Formula & Space group & Functional & Remark & Result \\
\hline
AgPd2Sr5 & I4/mcm & r²SCAN & - & absorption of a small sphere in water (400 to 700 nm) 38 μm²/μm³; absorption of a small sphere in water (700 to 1350 nm) 7.7 μm²/μm³ \\
Ga2Ru & Fddd & r²SCAN & - & quadrupole coupling size (Ga) 29.6 MHz; highest NQR line (Ga) 14.9 MHz \\
Ni21P6Sb2 & Fm-3m & r²SCAN & - & permittivity at 633 nm (ε1) 3.7; permittivity at 633 nm (ε2) 16 \\
Cu3Au2Zn3 & Pmmm & r²SCAN & - & bulk modulus 141 GPa \\
Au3Ca4Rh & R-3m & r²SCAN & - & interband ε2 (3 eV) 3.2; interband ε2 (5 eV) 5.2 \\
GdAg2O4 & C2/c & r²SCAN & - & electron effective mass 2.70 electron masses \\
Ag3Ba6Ir & P21/c & r²SCAN & - & mean Bader charge (Ba) 1.02 e; mean Bader charge (Ir) -2.03 e; mean Bader charge (Ag) -1.36 e \\
Ge5Ru3Sm2 & Ibam & r²SCAN & - & states at the Fermi level 0.15 per eV per atom \\
Ba4ClPt2 & R-3m & r²SCAN+rVV10 & - & field gradient Vzz (Cl) -0.72 ×10²¹ V/m²; field gradient's asymmetry (Cl) 0.00; quadrupole coupling size (Cl) 1.43 MHz; highest NQR line (Cl) 0.714 MHz \\
BiPSi & P3m1 & r²SCAN+rVV10 & - & interband ε2 (3 eV) 15; interband ε2 (5 eV) 15 \\
F5N3OZr4 & P21/c & r²SCAN & - & volume 11 Å³ per atom \\
FInS4Sb2 & C2/m & r²SCAN+rVV10 & - & elastic constant (C11) 50.8 GPa; elastic constant (C12) 29.7 GPa; elastic constant (C13) 20.3 GPa; elastic constant (C22) 112 GPa; elastic constant (C23) 18.7 GPa; elastic constant (C33) 30.2 GPa \\
YSc5Cu6 & Immm & r²SCAN & - & mean Bader charge (Y) 1.49 e; mean Bader charge (Sc) 1.48 e; mean Bader charge (Cu) -1.49 e \\
AgHfS3Tl & P21/m & r²SCAN & - & electron density of states mass 1.5 m_e; effective density of conduction states at 300 K 4.8e+19 per cm³; distance to the next conduction band 0.25 eV; hole mass 1.1 m_e; hole density of states mass 2.4 m_e; effective density of valence states at 300 K 9.3e+19 per cm³ \\
AlPd2Pt & I4/mcm & r²SCAN & metallic, and in good metals electrons carry most of the heat & bulk over shear modulus 3.37; longitudinal sound speed 4.72 km/s; transverse sound speed 2.17 km/s; mean sound speed 2.45 km/s; Debye temperature 299 K; minimum lattice thermal conductivity 0.85 W/(m K) \\
CoKNa2O4 & I-42m & r²SCAN+U & - & nearest neighbours (Co–O) 1.73 Å; nearest neighbours (Na–O) 2.31 Å; nearest neighbours (K–O) 2.70 Å \\